First-principles data

| Formula | Space group | System | Theory | Remark | Result |
|---|---|---|---|---|---|
| HZO | Pc | C–La defect pair (C_{O}–La_{Hf}), polar orthorhombic phase, Hf and Zr in alternate (001) planes, charge 0, spin 1/2, on the O site with 2 Hf and 2 Zr at a mean 2.19 Å, about C1 symmetry, nucleus: C with 1 O at 1.40 Å, 2 Zr at 2.15 to 2.59 Å, 1 Hf at 2.17 Å and 1 La at 2.58 Å, part of the defect and with the most spin | hybrid DFT (HSE06) | this charge is never the stable one | A(¹³C) principal value (smallest in magnitude) -16.3 MHz; intermediate-magnitude principal value of the ¹³C hyperfine tensor -21.4 MHz; principal ¹³C hyperfine coupling constant of largest magnitude 147 MHz; core-polarization contribution to the ¹³C isotropic hyperfine coupling constant -62.7 MHz |
| 4H-silicon carbide | P6_3mc | substitutional Sc impurity at the Si site paired with a substitutional vanadium impurity at the Si site, 4H polytype, charge +1, spin 1/2, on the quasi-cubic site of Si and the quasi-cubic site of Si, about C1 symmetry, nucleus: C with 4 Si at 1.88 to 1.90 Å, 2.81 Å from the atom with the most spin, the higher in isotropic coupling's size of 2 such | r2SCAN on HSE06 geometries | in a test radical the isotropic part was over 25% off the all-electron value | isotropic ¹³C hyperfine coupling constant 18.8 MHz; dipolar part of the ¹³C hyperfine interaction, (A∥ − A_iso)/2 8.66 MHz |
| adsorbed Ag monomer at a type-B step (triangular microfacet) on Mg(0001) | - | - | transition-state theory on PBEsol with r2SCAN+rVV10's prefactor | the same calculation in r2SCAN+rVV10 missed its lab check on barriers; the adatom is metastable, as it's lower once it enters or rearranges the surface | step-edge diffusion hop rate per path along the lower side of the step at 25 °C 5.1e+07 s⁻¹; step-edge diffusion hop rate per path along the lower side of the step at 100 °C 4e+08 s⁻¹; step-edge diffusion hop rate per path along the lower side of the step at 250 °C 4.2e+09 s⁻¹; step-edge diffusion hop rate per path along the lower side of the step at 400 °C 1.6e+10 s⁻¹ |
| silicon | - | C–Na defect pair (C_{Si}–Na_{i}), net spin 1 μB at charge 0 and 0 μB at charge -1 | HSE06 + one-dimensional multiphonon theory | one charge is never the lowest (negative U); the pair isn't bound at some charges; such values missed their lab check badly, and real capture can be far faster | direct multiphonon electron capture cross-section at 300 K, charge state 0 5.5e-16 cm²; direct multiphonon electron capture cross-section at 150 K, charge state 0 6.8e-17 cm²; direct multiphonon electron capture cross-section at 450 K, charge state 0 1.5e-15 cm²; electron capture coefficient C_n at 300 K by direct multiphonon capture, initial charge state 0 1.1e-08 cm³/s; E_a of the electron capture cross section around 300 K, defect initially in charge state 0 0.07 eV |